Crystal; System; Functional; Remark; Result
Ru(acac)2(CO)2* -> Ru(acac)2(CO)* + CO* on Ru(10-15), H precoverage 8.9 per nm²; 1.69 nm² cell, acac: acetylacetonate; RPBE//rev-vdW-DF2; any barrier to entering the layer is left out; energy of the transition state relative to the gas-phase reactant 0.93 eV
reaction Rh(acac)3* → Rh(acac)2* + acac* on Rh(211) predosed with 1.1 acac per nm²; 1.78 nm² cell, acac: acetylacetonate; RPBE//rev-vdW-DF2; "any barrier to entering the layer is left out; DFT didn't follow the whole path"; energy of the transition state relative to the gas-phase reactant 2.72 eV
reaction Ir(acac)(CO)2* → Ir(acac)(CO)* + CO* on Ir(211) precovered with 1.6 acac per nm²; 1.82 nm² cell, acac: acetylacetonate; rev-vdW-DF2; "this method missed its lab check on clean surfaces' barriers; the layer has a lower arrangement that the search missed; the layer rearranges into a higher form than its reference, and a lower one may exist; the search may have missed a lower arrangement of the layer"; "energy of the transition state relative to the gas-phase reactant -3.41 eV; energy of the transition state less that on the clean surface, both relative to the gas 0.92 eV"
the reaction CH3CH(CH3)OH* → CH3C(CH3)OH* + H* on Mo(110) precovered with 2.3 (EtCp) per nm²; 1.75 nm² cell; RPBE//rev-vdW-DF2; -; energy of the transition state relative to the gas-phase reactant 2.07 eV